Within GGA-PBEsol, Mg migration by the vacancy mechanism in bixbyite In2O3 (space group Ia-3) (path: the lowest for long-range travel, on In's site, paired with a vacancy of In, charge -4) (remark: the pair may not be bound; a rival form or path lies close; not checked against measurements) is found to have a lowest eigenvalue of the saddle-point elastic dipole tensor relative to the orientation-averaged ground state (positive for lattice expansion) of -3.6 eV, a ΔP2 (ΔP1 ≤ ΔP2 ≤ ΔP3), principal values of the saddle-point elastic dipole minus the orientation-averaged ground-state dipole, positive = expansive of 0.0 eV and a largest principal value of the saddle-point elastic dipole tensor relative to the orientationally averaged ground-state dipole tensor (positive for lattice expansion) of 11.5 eV.
A Si-site vacancy (VSi) in 4H-carborundum (at the k site of Si, total magnetic moment 2 μ_B for q = -2 and 1 μ_B for q = -3) was studied in HISS (remark: this method missed its lab check), where its (2-/3-) CTL above the VBM equals 3.06 eV and its (2-/3-) CTL below the CBM equals 0.62 eV.
Within r2SCAN-D4//ωB97X-D3(BJ), the vapor-phase elimination of atomic F from Si(SiH₃)F₂ to give Si(SiH₃)F (remark: not checked against measurements) is found to have a bond dissociation energy at 0 K of 5.66 eV.
O at the coincidence interface of Cu(111) with N-terminated TiN(111) (one solute atom per 0.66 nm², matched at 4:3 surface cells, rotated by 30°, TiN strained by -2.4% and -2.4%) was studied in RPBE (remark: not checked against measurements; an idealized interface, with no sites tried inside the TiN), where its segregation energy at the most stable site, relative to an interstitial site in bulk Cu (negative = favorable segregation) equals -0.46 eV.
P42/nmc tetragonal Hf₀.₇₅Zr₀.₂₅O₂, Ga on 6.25% of cation sites, compensating O vacancies on 1.56% of O sites (zero external stress, random alloy modelled by one Hf₂₃Zr₇Ga₂O₆₃ SQS) was studied in r2SCAN meta-GGA (remark: the same calculation in r2SCAN+rVV10 missed its lab check; the tetragonal cell is distorted, and is tetragonal only on average; the cell is held, and may deform if free; functionals disagree widely; the atoms moved further after the cell was relaxed, which leaves some stress), where its ⟨ε^S⟩, static relative permittivity equals 29.8, its minimum principal static dielectric constant (clamped, constant strain) equals 19.5, its intermediate principal value of the clamped static dielectric tensor equals 30.8 and its largest principal static dielectric constant at fixed strain equals 39.1.
The removal of one surface atom as InCl3(g) on initially bare InP(110), after adsorbing 8.2 HCl per nm² (1.47 nm² cell) was studied in rev-vdW-DF2//r2SCAN+rVV10 (remark: not checked against measurements; a rebuilt layer, which a real surface needn't reach; an upper bound), where its energy of removal at the most favourable site found, using surface ligands where any are needed equals 2.04 eV.
CHNH* → HCN* + H* on Mo(321) was studied in RPBE//rev-vdW-DF2, where its activation energy from the adsorbed reactant equals 1.29 eV.
Within ωB97M-V/SMD//B3LYP-D4, the solution reaction H₂O + Si(OH)₃(CH(SiH₃)₂) → Si(OH)₄ + SiH₃(CH₂SiH₃) (solvent: water) (pure water as a continuum only, non-dissociated solutes at 1 mol/L) (remark: checked against only a few measurements) is found to have a Gibbs free energy of reaction at 25 °C of -91.8 kJ mol⁻¹ and an electronic energy of reaction of -75.1 kJ mol⁻¹.
Within PBE0-D3(BJ), the gas-phase reaction Ga(NEt2) → GaH + EtN=CHMe (remark: not checked against measurements; the saddle lies below the separated products) is found to have a one-step activation enthalpy at 298 K of 130.4 kJ mol⁻¹ and a one-step entropy change on activation at 298 K and 1 bar of 13 J/(mol K).
Within CCSD(T)//PBE0-D3(BJ), the gas-phase reaction Li(nacnac) → Li + nacnac (nacnac: N,N'-dimethyl-2,4-pentanediiminato) (remark: not checked against measurements) is found to have a BDE at 298 K of 395.3 kJ mol⁻¹.
the elementary step *CHCHC → *CHCC + *H over Sc/Si-terminated ScSi(010) (lattice parameters ordered c < a < b) was studied in optB88-vdW//rev-vdW-DF2 (remark: the same calculation in rev-vdW-DF2 missed its lab check), where its activation energy from the adsorbed reactant equals 1.65 eV.
Within DFT-LDA, AlN in the wurtzite structure with 12.5% Mg and 12.5% Zr cation substitution and with doped and dopant-free cation planes alternating along c (unstrained single-domain Al₃₆Mg₆Zr₆N₄₈ supercell) (remark: not checked against measurements) is found to have an e33 of 1.96 C m⁻², an e31 of -0.67 C m⁻², an e15 of -0.42 C m⁻² and an effective piezoelectric stress coefficient e31,f of a clamped film of -1.55 C m⁻².